B₃As₂Sb (space group Imm2); HSE06; calculated E_g 1.42 eV
SrCuH4 (space group I4/mcm); PBEsol; calculated E_g 0.00 eV